DFT results

Within r²SCAN, Mn5Pd [Cmmm] is found to have a shear modulus G of 53 GPa and a modulus of elasticity in tension of 133 GPa. Within r2SCAN+rVV10, Ag8Au [I4/mmm] is found to have a shear modulus G of 33 GPa and a modulus of elasticity in tension of 91 GPa. Co16Ru47Hg [Cm] was studied in r²SCAN, where its shear modulus G equals 150 GPa and its modulus of elasticity in tension equals 382 GPa. Ti7WN8 [Fm-3m] was studied in r²SCAN, where its shear modulus G equals 187 GPa and its modulus of elasticity in tension equals 467 GPa. Ag2SnTe2S [Cmc21] was studied in r2SCAN+rVV10, where its shear modulus G equals 12 GPa and its modulus of elasticity in tension equals 33 GPa. Within r²SCAN, V3B4 [Immm] is found to have a shear modulus G of 249 GPa and a modulus of elasticity in tension of 583 GPa. cadmium silicon phosphide [P-4m2] was studied in r2SCAN+rVV10, where its shear modulus G equals 39 GPa and its modulus of elasticity in tension equals 101 GPa. Within r²SCAN, Pd2InSe3 [P-3m1] is found to have a shear modulus G of 22 GPa and a modulus of elasticity in tension of 59 GPa.